DFT results

An O atom (bonded to 3 In and 1 Zn at 2.08 to 2.24 Å) in amorphous InGaZnO4 (cooled at 270 K/ps) (defect-free, quenched sample 2) was studied in r2SCAN with semicore states (remark: such values missed their lab check; a learned potential made the glass), where its ¹⁷O C_Q equals 3.81 MHz.